Calculated properties

Within r2SCAN meta-GGA, Dy<sub>3</sub>CdO<sub>2</sub>(BH<sub>4</sub>)<sub>2</sub>Br<sub>4</sub>F in P3 is found to have a ΔE<sub>f</sub> of -1.50 eV atom⁻¹.

EuPd<sub>3</sub>O<sub>4</sub> in Pm-3n was studied in r2SCAN meta-GGA (remark: the magnetic order is undecided), where its net magnetization equals 0.81 μ_B/atom.

La4FeGa3O12 in R-3c was studied in r2SCAN+U, where its ΔE<sub>f</sub> equals -3.00 eV atom⁻¹.

Within r2SCAN+D4, Zr<sub>3</sub>C<sub>2</sub>Bi<sub>2</sub> in R-3m is found to have an exfoliation energy per unit area of 19.6 meV/Å² and an exfoliation energy without dispersion correction of 6.2 meV/Å².

the Cs<sub>3</sub>Zn<sub>3</sub>BiP<sub>2</sub> (112) surface in Cmcm was studied in r2SCAN meta-GGA, where its surface energy σ equals 0.31 J m-2.

Within r2SCAN meta-GGA, Ba<sub>2</sub>PdSn in Pmmn is found to have a net magnetization of 0.00 μ_B/atom.

Within r2SCAN+rVV10, ZnNiF6 in R-3 is found to have a ΔE<sub>f</sub> of -2.09 eV atom⁻¹.

Within r2SCAN meta-GGA, YGeTe<sub>3</sub> in C2/m is found to have a ΔE<sub>f</sub> of -0.89 eV atom⁻¹.

Within r2SCAN meta-GGA, Tm4Ir3Pt9 in Pm-3m is found to have a ΔE<sub>f</sub> of -1.01 eV atom⁻¹.

TaV<sub>2</sub>C<sub>2</sub>As<sub>2</sub> in P-3m1 was studied in DFT (PBEsol), where its ΔE<sub>f</sub> equals -0.44 eV atom⁻¹.

Within r2SCAN meta-GGA, Zr3C2Sb2 in R-3m is found to have a shear modulus of 30 GPa and a Young's modulus E of 76 GPa.

Within r2SCAN meta-GGA, the LuPtP (11-22) surface in P-6m2 is found to have a surface energy σ of 1.29 J m-2.

Within HSE06, with the vacuum from r2SCAN+rVV10, the Bi<sub>3</sub>B<sub>5</sub>O<sub>12</sub> (001) surface in Pnma is found to have a depth of the HSE06 conduction band edge below the vacuum level at the most stable surface of 4.07 eV.

Rb<sub>2</sub>PdTeO<sub>5</sub> in Cmcm was studied in HSE06 hybrid DFT, where its theoretical VBM–CBM gap equals 3.33 eV.

Within r2SCAN+rVV10, KSmTe<sub>2</sub> in R-3m is found to have a shear modulus of 20 GPa and a Young's modulus E of 49 GPa.

the HgGaIO<sub>6</sub> (0001) surface in P-31c was studied in HSE06, with the vacuum from r2SCAN+rVV10, where its HSE06 ionization potential equals 7.93 eV and its EA (HSE06) equals 5.77 eV.

Within r2SCAN+rVV10, Sn<sub>8</sub>Ge<sub>23</sub>TcTe<sub>32</sub> in Cm is found to have a net magnetization of 0.00 μ_B/atom.

Within r2SCAN+rVV10, Ba<sub>3</sub>Zr<sub>2</sub>S<sub>7</sub> in Pnma is found to have a crystal density of 4.30 g cm⁻³, a formation energy ΔE<sub>cp</sub> relative to the most competing phases of 8 meV/atom and an energy of cohesion of 5.55 eV atom⁻¹.

Within r2SCAN+rVV10, Mg<sub>4</sub>Re<sub>2</sub>Te<sub>3</sub>O<sub>20</sub> in P-3 is found to have a net magnetization of 0.00 μ_B/atom.

Within HSE06 hybrid DFT, PaNS in Pnma is found to have a theoretical VBM–CBM gap of 1.41 eV.

A neutral Pd vacancy in Pd5Tl3 in C2/c was studied in r2SCAN meta-GGA, where its vacancy-induced Δμ<sub>tot</sub> equals 0.00 μ_B.

Ni<sub>2</sub>W<sub>4</sub>O<sub>11</sub>Te<sub>2</sub> in I4/mmm was studied in r2SCAN meta-GGA, where its crystal density equals 7.14 g cm⁻³, its formation energy ΔE<sub>cp</sub> relative to the most competing phases equals 51 meV/atom, its energy of cohesion equals 5.86 eV atom⁻¹ and its D(E<sub>F</sub>) equals 0.20 per eV per atom.

wurtzite GaAs in P63mc was studied in the study of doping limits (r2SCAN+rVV10, against HSE06's band edges), where its VBM-referenced Fermi energy at the hole-doping limit equals -1.08 eV and its n-type dopability limit below the conduction-band minimum (CBM) equals -0.13 eV.

Within r2SCAN meta-GGA, β-Cd<sub>3</sub>TeO<sub>6</sub> is found to have a bulk elastic modulus of 126 GPa.